| Formula | System | Functional | Remark | Initial-state part of the Cl 2p3/2 shift (relative to Cl bonded to Nb in gaseous NbCl5, 2.27 Å from its heavy neighbour) [eV] |
|---|---|---|---|---|
| Si(100)-(2×1):H with H–Si–Si–H dimers | Cl atom (bonded to Nb; Cl-Nb 2.26 Å) of intact adsorbed NbCl5, coverage 0.85 per nm² | r²SCAN ΔSCF on r²SCAN+rVV10 geometries | not checked against measurements | -0.26 |